According to r2SCAN, CSb2Zr2 [No. 166] has a magnetic moment of 0.00 μB per atom.
According to r2SCAN, 10^20.3 cm⁻³ Ga-doped Si after growth at 900 °C in 10^−2 bar of hydrogen followed by an anneal at 675 °C has a log10 of the holes per cm³ of 20.30 and a supersaturation of 0.105 eV.
At the r2SCAN+rVV10 level, Au5Ca [No. 216] shows a magnetic moment of 0.00 μB per atom.
At the r2SCAN+rVV10 level, BaGa [No. 63] shows a density of 5.03 g/cm³, a cohesive energy of 3.08 eV/atom and a states at Fermi level of 0.823 per eV per atom.
According to PET-OMat, on slabs that it relaxed and DFT didn't, calcium zinc oxysulfide [No. 186] has a mean surface energy of the equilibrium shape, from slabs that a learned potential alone relaxed of 0.68 J/m², a share of the equilibrium shape on its main form of face, from slabs that a learned potential alone relaxed of 58 %, a flatness of the equilibrium shape, from slabs that a learned potential alone relaxed of 1, an elongation of the equilibrium shape, from slabs that a learned potential alone relaxed of 2.27 and a sphericity of the equilibrium shape, from slabs that a learned potential alone relaxed of 0.86.
At the r2SCAN level, Ge3NdRh [No. 107] shows a formation energy of -0.74 eV per atom.
At the r2SCAN level, Ca2CeO4 [Pbam] shows a volume of 14.5 Å³ per atom.
According to r2SCAN, AuOZr3 [No. 123] has a formation energy of -1.41 eV per atom.
According to r2SCAN, rock-salt silver bromide [No. 225] has a density of 6.44 g/cm³, an energy above competing phases of -54 meV/atom and a cohesive energy of 2.56 eV/atom. In the lab, it shows a density of 6473 kg/m³ (cubic, 293 K) and a cohesive energy of 496.8 kJ/mol (enthalpy of atomisation at 298.15 K).
At the HSE06+D3 level, CdIInO6 [No. 102] shows a calculated band gap of 2.24 eV.
At the HSE06 level, Ca5N6Si2 [No. 12] shows a calculated band gap of 3.45 eV.
At the r2SCAN level, LiTiO(PO4) [Pnma] shows a formation energy of -2.84 eV per atom.